DFT results

With PET-OMAD-S (machine-learned potential), we obtain for PbMg2Se2Te (P3m1) a lowest optical phonon frequency at Γ (imaginary shown as negative) of 58.81 cm⁻¹.

With SevenNet-0 (machine-learned potential), we obtain for a sheet of SnSe (+6% biaxial strain in its plane) a lowest optical phonon frequency at Γ (imaginary shown as negative) of 41.74 cm⁻¹.

With SevenNet-l3i5 (machine-learned potential), we obtain for MnRuP (manganese ruthenium phosphide) (P-62m) (remark: not the ground state) a lowest optical phonon frequency at Γ (imaginary shown as negative) of 46.88 cm⁻¹.

With PET-OMat-S+D3(BJ) (machine-learned potential), we obtain for ordered Al2CS0.5Se0.5 (I-4) a lowest optical phonon frequency at Γ (imaginary shown as negative) of 159.5 cm⁻¹.

With HSE06, we obtain for the Mo-Ir compound Mo4Ir (I4/m) a lowest optical phonon frequency at Γ (imaginary shown as negative) of 109.8 cm⁻¹.

With PBEsol, we obtain for Sr2UMnO6 (strontium uranium manganese oxide) (Fm-3m) a lowest optical phonon frequency at Γ (imaginary shown as negative) of -413.9 cm⁻¹.

Calculations on Pb3CdSe4 (lead cadmium selenide) (P4/mmm) with PBEsol yield a lowest optical phonon frequency at Γ (imaginary shown as negative) of -36.24 cm⁻¹.

Calculations on ordered BiScSe2Te0.25S0.75 (Pm) with PET-MAD-S 1.6+D3(BJ) (machine-learned potential) yield a lowest optical phonon frequency at Γ (imaginary shown as negative) of 17.18 cm⁻¹.

With PBEsol, we obtain for La2GaTe (lanthanum gallium telluride) (P4/mmm) a lowest optical phonon frequency at Γ (imaginary shown as negative) of 56.53 cm⁻¹.

Calculations on the Hf-Mn-Li compound HfMn3Li8 (P3m1) with MACE-MPA-0 (machine-learned potential) (remark: not the ground state) yield a lowest optical phonon frequency at Γ (imaginary shown as negative) of -49.54 cm⁻¹.

With PBEsol, we obtain for TiNbSb (P4/nmm) a lowest optical phonon frequency at Γ (imaginary shown as negative) of 102.2 cm⁻¹.

With PBEsol, we obtain for the Cd-Pt-Au compound Cd3PtAu2 (P4/mmm) a lowest optical phonon frequency at Γ (imaginary shown as negative) of 47.26 cm⁻¹.

Calculations on RbBeP (rubidium beryllium phosphide) (P63/mmc) with MACE-MPA-0 (machine-learned potential) yield a lowest optical phonon frequency at Γ (imaginary shown as negative) of 53.53 cm⁻¹.

With PBEsol, we obtain for Rh5GaP (rhodium gallium phosphide) (P4/mmm) a lowest optical phonon frequency at Γ (imaginary shown as negative) of 97.86 cm⁻¹.

Calculations on Sr2PbSb2 (Cmc21) with MACE-MPA-0 (machine-learned potential) yield a lowest optical phonon frequency at Γ (imaginary shown as negative) of 35.57 cm⁻¹.

With rigid-ion Morse (force field), we obtain for Ba3Ni2O5 (Cmmm) (remark: doubtful: it relaxed to a cell whose proportions differ from the given one's by over 8%) a lowest optical phonon frequency at Γ (imaginary shown as negative) of 35.26 cm⁻¹.